At the r2SCAN+rVV10 level, a free-standing (010) film of 6 cation layers cut from monoclinic (P21/c) ZrO2 (at +3% biaxial strain, bare) (remark: not checked against measurements) shows an in-plane stress along the 5.28 Å cell edge in the bulk crystal at the same strain (tensile positive) of 8.53 GPa, a σ$_{22}$ for bulk material strained to match the film (axis 2 in-plane and perpendicular to the 5.28 Å cell edge, tension positive) of 6.73 GPa, an absolute off-diagonal in-plane stress σ$_{xy}$ of the equally strained bulk crystal (x ∥ 5.28 Å lattice vector) of 1.05 GPa, a surface stress along the 5.28 Å cell edge (tensile positive) of 3.69 N/m, a surface stress component perpendicular to the 5.28 Å axis (positive in tension) of 7.93 N/m and a shear surface stress abs(f$_{12}$) (axis 1 along the 5.28 Å lattice vector) of 0.35 N/m.